First-principles data

Ge2Sn (space group P3m1) by DFT (PBE) => density of states within about 0.2 eV of the Fermi level 0.076 states/eV per atom